Calculated properties

## Ta–O bond cleavage in TaO(OH)2-OTaO(OH)2 (Ta2O5 cluster model) by HO2⁻ in aqueous solution with the anion's O–O bond left intact, 3 additional explicit water molecules, 1 M etchant, pathway in which the metal first binds the incoming group
ωB97M-V/SMD//B3LYP-D4 results
remark: this method missed its lab check; includes the metal's uptake of water; the metal may hold too few waters; forms with a further bridge, which can be much lower, were left out
electronic energy of the third intermediate relative to the separated reactants (with the bond whole and a new group other than water on the metal): -224.5 kJ/mol
electronic energy of the post-reaction complex with respect to the separated reactants: -160.3 kJ/mol

## Si-O bond breaking by HF2⁻ (aqueous, SiO_xN_y cluster model Si(NH2)2(OH)-OSiH3), explicit solvation by 3 further H2O, 1 mol dm⁻³ etchant, by an associative mechanism
ωB97M-V/SMD//B3LYP-D4 results
remark: this method missed its lab check
electronic energy of INT3 (adduct) relative to the separated reactants: -141.2 kJ/mol
electronic energy of the fourth transition state (Si–O bond breaking) with respect to the isolated reactants: -63.4 kJ/mol
electronic energy of the post-reaction complex with respect to the separated reactants: -104.5 kJ/mol

## the aqueous cleavage of the Si-N bond of Si(NH2)2-NH in the ring Si(NH2)2NH(SiH2NH)2 (a cluster model of silicon nitride) by HF with H3O⁺, 3 further explicit waters, etchant at 1 mol/L, its parts already together, associative path
ωB97M-V/SMD//B3LYP-D4 results
remark: this method missed its lab check
electronic energy of INT3 (adduct) relative to the separated reactants: -178.9 kJ/mol
electronic energy of the fourth transition state relative to the separated reactants (2 H transfers): -138.3 kJ/mol
ΔE(INT4, adduct) vs. separated reactants: -225.0 kJ/mol
relative electronic energy of the Si–N bond-breaking transition state TS5 (separated reactants as zero): -199.9 kJ/mol
electronic energy of the post-reaction complex with respect to the separated reactants: -272.4 kJ/mol

## Si(NH2)3-NHSiH3 + H3PO4 reaction in water (Si–N bond breaking, silicon nitride cluster model), explicit solvation by 3 further H2O, 1 mol dm⁻³ etchant, by an associative mechanism
ωB97M-V/SMD//B3LYP-D4 results
remark: this method missed its lab check
electronic energy of INT3 (adduct) relative to the separated reactants: -123.6 kJ/mol
electronic energy of the fourth transition state relative to the separated reactants (2 H transfers): -97.8 kJ/mol
ΔE(INT4, adduct) vs. separated reactants: -135.3 kJ/mol
relative electronic energy of the Si–N bond-breaking transition state TS5 (separated reactants as zero): -99.9 kJ/mol
electronic energy of the post-reaction complex with respect to the separated reactants: -181.6 kJ/mol

## SiON wet-etch step in which F⁻ cleaves the Si-N bond of the model cluster Si(OSiH3)3-NHSiH3 in water, explicit solvation by 3 further H2O, 1 mol dm⁻³ etchant, by an associative mechanism
ωB97M-V/SMD//B3LYP-D4 results
remark: this method missed its lab check
electronic energy of INT3 (adduct) relative to the separated reactants: -74.5 kJ/mol
electronic energy of the fourth transition state (Si–N bond breaking) with respect to the isolated reactants: -56.1 kJ/mol
electronic energy of the post-reaction complex with respect to the separated reactants: -88.8 kJ/mol

## aqueous cleavage of the Al-O bond of Al(OH)2(H2O)-OSi(OH)3 (a cluster model of a silicate of Al) by oxalic acid, 3 additional explicit water molecules, 1 M etchant, pathway in which the metal first binds the incoming group
ωB97M-V/SMD//B3LYP-D4 results
remark: this method missed its lab check; includes the metal's uptake of water; the metal may hold too few waters; forms with a further bridge, which can be much lower, were left out
electronic energy of the third intermediate relative to the separated reactants (with the bond whole and a new group other than water on the metal): -135.7 kJ/mol
electronic energy of the fourth transition state (Al–O bond breaking) with respect to the isolated reactants: -115.7 kJ/mol
electronic energy of the post-reaction complex with respect to the separated reactants: -130.0 kJ/mol

## attack of OH⁻ in water that splits the Si–O bond of the anionic borosilicate glass model cluster [SiF3–OB(OH)3]⁻, explicit solvation by 3 further H2O, 1 mol dm⁻³ etchant, by an associative mechanism
ωB97M-V/SMD//B3LYP-D4 results
remark: this method missed its lab check; continuum solvation is poor at so high a charge
electronic energy of INT3 (adduct) relative to the separated reactants: -115.4 kJ/mol
electronic energy of the fourth transition state (Si–O bond breaking) with respect to the isolated reactants: -97.5 kJ/mol
electronic energy of the post-reaction complex with respect to the separated reactants: -135.4 kJ/mol

## H2SO4-aided reaction of Si(NH2)2(OH)-NHSiH3 (SiN cluster model) with liquid water to break the Si-N bond, 1 M pre-complexed etchant, +3 explicit H2O, associative route
ωB97M-V/SMD//B3LYP-D4 results
remark: this method missed its lab check
electronic energy of INT3 (adduct) relative to the separated reactants: -154.4 kJ/mol
electronic energy ΔE of transition state 4 (H transfer) with respect to the free reactants: -133.0 kJ/mol
ΔE(INT4, adduct) vs. separated reactants: -141.6 kJ/mol
relative electronic energy of the Si–N bond-breaking transition state TS5 (separated reactants as zero): -107.3 kJ/mol
electronic energy of the post-reaction complex with respect to the separated reactants: -220.6 kJ/mol

## reaction in water in which HF, acting with HCl, cleaves the Si–O bond of a Si(OSiH3)3-OH cluster used to model SiO2, 1 M pre-complexed etchant, +3 explicit H2O, associative route
ωB97M-V/SMD//B3LYP-D4 results
remark: this method missed its lab check
electronic energy of INT3 (adduct) relative to the separated reactants: -26.8 kJ/mol
electronic energy ΔE of transition state 4 (H transfer) with respect to the free reactants: -24.8 kJ/mol
ΔE(INT4, adduct) vs. separated reactants: -51.4 kJ/mol
relative electronic energy of the Si–O bond-breaking transition state TS5 (separated reactants as zero): -49.3 kJ/mol
electronic energy of the post-reaction complex with respect to the separated reactants: -77.7 kJ/mol

## H3PO4-aided reaction of SiF3-N(SiH3)2 (SiN cluster model) with liquid water to break the Si-N bond, explicit solvation by 3 further H2O, 1 mol dm⁻³ etchant, by an associative mechanism
ωB97M-V/SMD//B3LYP-D4 results
remark: this method missed its lab check
electronic energy of INT3 (adduct) relative to the separated reactants: -60.9 kJ/mol
electronic energy of the fourth transition state (Si–N bond breaking) with respect to the isolated reactants: -51.8 kJ/mol
electronic energy of the post-reaction complex with respect to the separated reactants: -64.4 kJ/mol

## aqueous cleavage of the Si-O bond of SiF3-OGe(OH)3 (a cluster model of SiGe's oxide) by water (helped by H3PO4), explicit solvation by 3 further H2O, 1 mol dm⁻³ etchant, by an associative mechanism
ωB97M-V/SMD//B3LYP-D4 results
remark: this method missed its lab check
electronic energy of INT3 (adduct) relative to the separated reactants: -58.4 kJ/mol
electronic energy ΔE of transition state 4 (H transfer) with respect to the free reactants: -41.6 kJ/mol
ΔE(INT4, adduct) vs. separated reactants: -62.9 kJ/mol
electronic energy of the fifth transition state relative to the separated reactants (H transfer): -46.9 kJ/mol
fifth-intermediate (adduct) electronic energy referenced to the reactants at infinite separation: -47.6 kJ/mol
electronic energy of the sixth transition state relative to the separated reactants (Si-O breaks): -44.5 kJ/mol

## HF2⁻-induced splitting of NbO(OH)2-ONbO(OH)2 (Nb2O5 model cluster) at its Nb–O bond under aqueous conditions, 3 additional explicit water molecules, 1 M etchant, pathway in which the metal first binds the incoming group
ωB97M-V/SMD//B3LYP-D4 results
remark: this method missed its lab check; includes the metal's uptake of water; the metal may hold too few waters; forms with a further bridge, which can be much lower, were left out
electronic energy of the third intermediate relative to the separated reactants (with the bond whole and a new group other than water on the metal): -160.2 kJ/mol
electronic energy of the fourth transition state (Nb–O bond breaking) with respect to the isolated reactants: -131.0 kJ/mol
electronic energy of the post-reaction complex with respect to the separated reactants: -127.0 kJ/mol

## the aqueous cleavage of the Si-N bond of Si(NH2)2(OH)-N(SiH3)2 (a cluster model of silicon nitride) by acid hydrolysis with H3O⁺, 3 further explicit waters, etchant at 1 mol/L, associative path
ωB97M-V/SMD//B3LYP-D4 results
remark: this method missed its lab check
electronic energy of INT3 (adduct) relative to the separated reactants: -130.5 kJ/mol
electronic energy of the fourth transition state relative to the separated reactants (3 H transfers): -79.6 kJ/mol
ΔE(INT4, adduct) vs. separated reactants: -140.3 kJ/mol
relative electronic energy of the Si–N bond-breaking transition state TS5 (separated reactants as zero): -128.2 kJ/mol
electronic energy of the post-reaction complex with respect to the separated reactants: -183.5 kJ/mol

## aqueous Si-N bond scission in Si(NHSiH3)(NH2)2-NH2 (a cluster representing silicon nitride) by HF in the presence of H3O⁺, 1 M pre-complexed etchant, +3 explicit H2O, associative route
ωB97M-V/SMD//B3LYP-D4 results
remark: this method missed its lab check
electronic energy of INT3 (adduct) relative to the separated reactants: -194.5 kJ/mol
electronic energy of the fourth transition state relative to the separated reactants (Si-F forms): -165.7 kJ/mol
ΔE(INT4, adduct) vs. separated reactants: -249.1 kJ/mol
relative electronic energy of the Si–N bond-breaking transition state TS5 (separated reactants as zero): -206.5 kJ/mol
electronic energy of the post-reaction complex with respect to the separated reactants: -239.0 kJ/mol

## HF-promoted aqueous-phase hydrolysis of the Si-O linkage in the Si(OSiH3)F2-OSiH3 cluster representing SiO2, explicit solvation by 3 further H2O, 1 mol dm⁻³ etchant, by an associative mechanism
ωB97M-V/SMD//B3LYP-D4 results
remark: this method missed its lab check
electronic energy of INT3 (adduct) relative to the separated reactants: -11.3 kJ/mol
ΔE(INT4, adduct) vs. separated reactants: -19.8 kJ/mol
electronic energy of the fourth transition state (Si–O bond breaking) with respect to the isolated reactants: -11.3 kJ/mol
electronic energy of the post-reaction complex with respect to the separated reactants: -28.9 kJ/mol

## aqueous hydrolysis of the silicon–nitrogen bond by H2O in silicon nitride modeled as the Si(OH)2F-NHSiH3 cluster, associative mechanism, in pure water, 3 extra water molecules treated explicitly
ωB97M-V/SMD//B3LYP-D4 results
remark: this method missed its lab check
electronic energy of INT3 (adduct) relative to the separated reactants: -62.6 kJ/mol
electronic energy of the fourth transition state (Si–N bond breaking) with respect to the isolated reactants: -45.8 kJ/mol
electronic energy of the post-reaction complex with respect to the separated reactants: -68.8 kJ/mol